ordered Sn1.5Si1.5C4 [#160], at p = 3 GPa by GAM => DOS within ~0.4 eV of EF 0.035 states/eV per atom
Zr3PtS4Te4 [#10] by vdW-DF-cx => DOS within ~0.4 eV of EF 0.324 states/eV per atom